DFT results

[ωB97M-V/SMD//B3LYP-D4] Si-Si oxidation in Si(SiH₃)(OH)₂-SiH₃ (Si cluster model) by aqueous H₂O₂ + HF, 3 further explicit waters, etchant at 1 mol/L, its parts already together, multistep oxidation (remark: this method missed its lab check): Gibbs free energy of the reactant complex relative to the separated reactants at 25 °C = 16.0 kJ mol⁻¹, activation free energy ΔG‡ from the isolated reactants to TS1 at 25 °C (H transfer with formation of the Si-O bond) = 73.6 kJ mol⁻¹, Gibbs energy of the addition intermediate at 25 °C measured from the isolated reactants = 68.0 kJ mol⁻¹, Gibbs free energy of TS2 (Si–O bond formation, Si–Si and O–O bond cleavage, 2 H transfers) relative to the separated reactants at 25 °C = 89.4 kJ mol⁻¹, free energy of the product complex with respect to the isolated reactants at 25 °C = -537.9 kJ mol⁻¹
[r2SCAN-D4/SMD//B3LYP-D4] aqueous cleavage of the Si-Si bond of Si(OH)3-SiH2BH3⁻ (a cluster model of boron-doped silicon) by F⁻, 3 further explicit waters, etchant at 1 mol/L, associative path (remark: this method missed its lab check; continuum solvation is poor at so high a charge): Gibbs free energy of the reactant complex relative to the separated reactants at 25 °C = 15.0 kJ mol⁻¹, G_rel of the 1st TS (forming Si–F bond, 25 °C, zero at separated reactants) = 59.2 kJ mol⁻¹, Gibbs energy of the addition intermediate at 25 °C measured from the isolated reactants = 50.0 kJ mol⁻¹, relative Gibbs free energy of transition state 2 at 25 °C (Si–Si bond cleavage and H transfer, separated reactants taken as zero) = 105.6 kJ mol⁻¹, free energy of the product complex with respect to the isolated reactants at 25 °C = -85.0 kJ mol⁻¹
[r2SCAN-D4/SMD//B3LYP-D4] the aqueous cleavage of the Ga-O bond of Ga(OH)2(H2O)-OSi(OH)3 (a cluster model of a silicate of Ga) by acid hydrolysis with H3O⁺, 3 further explicit waters, etchant at 1 mol/L, hydrolysis (remark: this method missed its lab check; includes the metal's uptake of water; the metal may hold too few waters; forms with a further bridge, which can be much lower, were left out): Gibbs free energy of the reactant complex relative to the separated reactants at 25 °C = -13.3 kJ mol⁻¹, free energy change from the separate reactants to the Ga-O bond-breaking transition state at 25 °C = 14.6 kJ mol⁻¹, free energy of the product complex with respect to the isolated reactants at 25 °C = 2.3 kJ mol⁻¹
[ωB97M-V/C-PCM//B3LYP-D4] the aqueous cleavage of the Ga-P bond of GaCl2(H2O)-PH2 (a cluster model of GaP) by HBr, 3 further explicit waters, etchant at 1 mol/L, its parts already together, a path on which the metal first binds the new group (remark: this method missed its lab check; includes the metal's uptake of water; the metal may hold too few waters): Gibbs free energy of the reactant complex relative to the separated reactants at 25 °C = 10.4 kJ mol⁻¹, free energy of TS1 (H transfer) relative to isolated reactants at 25 °C = 38.9 kJ mol⁻¹, Gibbs energy of the first intermediate relative to the separated reactants (with the bond whole and no new group other than water on the metal, 25 °C) = 4.5 kJ/mol, G_rel(TS2) at 25 °C (Ga–Br bond making, isolated reactants = 0) = 4.4 kJ mol⁻¹, relative free energy of the bond-intact second intermediate bearing a new non-aqua ligand on the metal (25 °C, sum of isolated reactants set to zero) = -22.8 kJ mol⁻¹, free energy of the product complex with respect to the isolated reactants at 25 °C = -35.1 kJ mol⁻¹